Computed values

formula  symmetry  functional  electron effective mass m* [m_e]
CdBe3SeTe3  Amm2  HSE03  0.22
WAg₂Te₄  I4̄2m  r2SCAN+rVV10  0.65